We ran r²SCAN on the (101) surface of Ba2PdO3 in Immm (ending in Ba over O, from the bulk band edges) and found that its IP is 2.0 eV.

When a (0001)-oriented hexagonal ErIrSn surface in P-62m (Er3Ir termination above Ir2Sn3) is calculated with r²SCAN, the work function Φ is 3.2 eV.